At the LDA level, In substituting for Ge in ZrGeO4 (C2/c) (1 in 4) (remark: doubtful: it includes the strain energy of another functional's geometry) shows an energy of substitution of 2.66 eV. At the PBEsol level, Mo₆NbV₂W₃ (Cmmm) shows a Debye temperature from elastic wave velocities of 420.5 K. According to PBEsol, the (110) surface of Al₃RhRu₃Ti (P4mm) (6.4 Å thick film) has a surface energy per unit area of 2.53 J/m^2. According to HSE06, Lu₂O₅Ti (Cmcm) has an E_f of -3.50 eV/atom. According to TM, a sheet of MnPtSe4 (C2/m) (1 layer) (remark: not the ground state) has a largest on-site spin moment of 3.059 μ_B. At the HSE06 level, the (101) surface of Bi₂CoHf₄ (I4/mcm) (11.5 Å thick film) (remark: doubtful: it includes the strain energy of another functional's geometry) shows a surface energy per unit area of 1.53 J/m^2. According to r²SCAN+D3(BJ), N₃Zr₄ (I4/mmm) has a computed band gap Eg of 0.00 eV. According to PBEsol, neutral interstitial O in Mg₃Rh₂Y₃Zn (P31m) (27-atom host supercell, chemical potentials taken from the elemental phases) has a formation energy of -4.24 eV. At the r2SCAN level, the (101̄0) surface of Fe₃RuTa₂ (P6₃/mmc) (8.2 Å thick film) shows a computed band gap Eg of 0.00 eV. At the HSE06 level, Zr-site Ta in NiPdSnZr (F4̄3m) (1 of 8 replaced) shows an electronic density of states near the Fermi level (within about 0.4 eV) of 0.309 states/eV per atom. At the r²SCAN+rVV10 level, neutral I on the Br site in BrH₂ISr₂ (P4mm) (24-atom host supercell, chemical potentials taken from the elemental phases) (remark: doubtful: it includes the strain energy of another functional's geometry) shows a formation energy of 0.68 eV. At the vdW-DF-cx level, Ge₂Ni₄Sn₂Ti₃ (Immm) shows an electronic density of states near the Fermi level (within about 0.4 eV) of 0.731 states/eV per atom. At the PBEsol+D3(BJ) level, neutral interstitial H in BeO (beryllia) (P6₃/m) (36-atom supercell) (remark: doubtful) shows a computed widest gap in the density of states around EF of 2.871 eV. Experiment gives undoped BeO (P63mc) a band gap of 10.4 eV. According to WC, the (001) surface of Ca₄Mg (P4̄2₁c) (15.4 Å thick film) (remark: doubtful: it includes the strain energy of another functional's geometry) has a surface energy per unit area of 0.77 J/m^2. At the PBEsol level, CrRh₄ (I4/m) shows an elastic stiffness coefficient c13 of 187.3 GPa, an elastic stiffness coefficient c33 of 391.0 GPa, an elastic stiffness coefficient c44 of 205.2 GPa, a largest on-site spin moment of 1.530 μ_B, a Hill-averaged Poisson ratio of 0.244 and a vL (polycrystal) of 6.357 km s⁻¹. According to LDA, a (010)-oriented film of MoPt₅ (~12 Å thick) has a workfunction of 5.53 eV. At the optB86b-vdW level, MoSiGe (P3212) shows a bulk modulus B of 186 GPa. According to PBEsol, Au-site Ga in AuNbZr₆ (C2/m) (1 of 4 replaced) (remark: doubtful) has an energy of substitution of -0.23 eV. At the PET-MAD-S 1.6 (machine-learned potential) level, the (10-10) surface of Mg4Au3As (R-3m) (4.0 Å film) shows a surface energy per unit area of 0.86 J/m^2. According to mBEEF, a neutral S-site vacancy (next to 2 Mo and 1 W) in a sheet of MoS₆WZr (27-atom host supercell, chemical potentials taken from the elemental phases) (remark: doubtful: it includes the strain energy of another functional's geometry) has a formation energy of 2.89 eV. According to rVV10, CdHg₃S₂SeTe (Amm2) (remark: doubtful: it includes the strain energy of another functional's geometry) has a mixing energy relative to Cd₄S₂SeTe and Hg₄S₂SeTe in the Amm2 structure of 6.504 meV per atom. According to HISS, the (100) surface of AgInSe₂ (silver indium diselenide) (Pna2₁) (11.0 Å thick film) has an ionization potential (IP) of 6.45 eV. At the PET-MAD-S 1.6 (machine-learned potential) level, a neutral Sc-site vacancy in Al₃CoCu₂Sc₂Zr (Amm2) (36-atom host supercell, chemical potentials taken from the elemental phases) shows a formation energy of 3.84 eV. According to MACE-MPA-0 (machine-learned potential), the (0001) surface of Co₃Nb₂Zn₂ (R3̄m) (12.6 Å thick film) has a surface energy per unit area of 1.24 J/m^2. At the r2SCAN level, the (0001) surface of Li₂NiO₂ (P3̄m1) (9.9 Å thick film) shows an electron affinity χ of 0.83 eV. According to r2SCAN, CuNiRuW (Pmmm) has an electronic density of states near the Fermi level (within about 0.4 eV) of 0.687 states/eV per atom, a modulus of rigidity (Hill average) of 95.85 GPa, a modulus of elasticity (Hill average) of 256.6 GPa, a mixing energy relative to WRuNi₂ and WRuCu₂ in the P4/mmm structure of 5.917 meV per atom, a Hill-averaged Poisson ratio of 0.338 and a vL (polycrystal) of 5.453 km s⁻¹. At the PBEsol level, Ir-site Lu in Ge₄Ir (P3₁21) (1 of 6 replaced) shows an energy of substitution of 1.86 eV. According to HSE06, the (110) surface of TaMoN (P4/nmm) (8.7 Å film) has an electronic density of states near the Fermi level (within about 0.2 eV) of 0.332 states/eV per atom. According to r2SCAN, MgO₃V (Cmcm) has a computed electronic gap between occupied and empty levels of 1.810 eV. At the HSE06 level, a neutral Se-site vacancy in a sheet of CaMgP₂Se₆ (30-atom supercell) shows a computed widest gap in the density of states around EF of 3.105 eV and a computed electronic gap between occupied and empty levels of 3.105 eV. At the SCAN+rVV10 level, the (001) surface of MoNbSi (Pnma) (8.0 Å thick film) shows an electronic density of states near the Fermi level (within about 0.2 eV) of 0.702 states/eV per atom. According to r2SCAN, SrPb2SnO (P4/mmm) has an electronic density of states near the Fermi level (within about 0.4 eV) of 0.236 states/eV per atom, a modulus of rigidity (Hill average) of 29.71 GPa, a modulus of elasticity (Hill average) of 75.70 GPa, a Hill-averaged Poisson ratio of 0.274, a vL (polycrystal) of 3.410 km s⁻¹ and a shear sound speed (polycrystalline) of 1.903 km s⁻¹.